Task: estimate the GGA-PBEsol result for the Au-Ag compound AuAg<sub>3</sub> [I4/mmm, #139].
Answer: lowest optical phonon at the zone centre (negative if imaginary) 99.54 cm⁻¹

Q: What does AM05 give for Ti<sub>2</sub>VGe<sub>6</sub> (titanium vanadium germanide) [C222, #21]?
A: The density of states within about 0.2 eV of the Fermi level is 0.396 states/eV per atom.